{"compound": "α-cristobalite SiO2(101) with 4.9 single silanols per nm²", "system": "reaction O-Cu(dmap)* + HCOOH → O-Cu(O2CH)* + Hdmap (co-reactant's ligand exchange; following O-H* + Cu(dmap)2 → O-Cu(dmap)* + Hdmap; the grafted Cu is bonded to one O and one OH of the surface; dmap = 1-dimethylamino-2-propoxo), 1.63 nm² cell", "method": "r²SCAN+rVV10", "remark": "the reference surface relaxed to a lower form", "Bader charge of reacting Cu (TS) [e]": 1.16, "Bader charge of reacting N (TS) [e]": -1.03, "Bader charge of reacting H (TS) [e]": 0.65}